Q: What does ωB97M-V with measured sublimation enthalpies give for the overall reaction MoBr₄(g) + 2 HCHO(g) → Mo(s) + 2 CO(g) + 4 HBr(g) (remark: this method missed its lab check)?
A: The ΔH(298 K) of reaction is -0.28 eV.

Q: What does ωB97M-V with measured sublimation enthalpies give for the reaction Rh(CH2CHCHCH2)Cp(g) + 1/4 CH3OH(g) → Rh(s) + CpH(g) + CH2CHCHCH2(g) + 1/4 CO(g) (remark: this method missed its lab check)?
A: The ΔH(298 K) of reaction is -0.23 eV.

Q: What does ωB97M(2) with measured sublimation enthalpies give for the reaction RuCp2(g) + 25/3 O3(g) → Ru(s) + 10 CO2(g) + 5 H2O(g) (remark: the same calculation in ωB97M-V missed its lab check)?
A: The ΔH(298 K) of reaction is -69.77 eV.

Task: estimate the CCSD(T) with measured sublimation enthalpies and rev-vdW-DF2's formation energy of the solid result for the overall reaction MoF₆(g) + (7/6) Si₃H₈(g) = MoSi₂(s) + (3/2) SiF₄(g) + (14/3) H₂(g).
Answer: ΔH(298 K) of reaction -11.58 eV

Task: estimate the ωB97M(2) with measured sublimation enthalpies and rev-vdW-DF2's formation energy of the solid result for the reaction TiCpCl3(g) + 4 Al(CH3)3(g) + 13/2 H2(g) → Al3Ti(s) + AlCl3(g) + CpH(g) + 12 CH4(g) (remark: the same calculation in ωB97M-V missed its lab check).
Answer: ΔH(298 K) of reaction -7.14 eV

Q: What does ωB97M(2) with measured sublimation enthalpies and rev-vdW-DF2's formation energy of the solid give for the reaction 1/2 Co2(CO)8(g) + 2/3 Si3H8(g) → CoSi2(s) + 4 CO(g) + 8/3 H2(g) (remark: the same calculation in ωB97M-V missed its lab check)?
A: The ΔH(298 K) of reaction is 2.22 eV.

Task: estimate the CCSD(T) with measured sublimation enthalpies result for the reaction IrH(CO)4(g) + 9/2 O3(g) → Ir(s) + 4 CO2(g) + 9/2 O2(g) + 1/2 H2O(g).
Answer: ΔH(298 K) of reaction -17.92 eV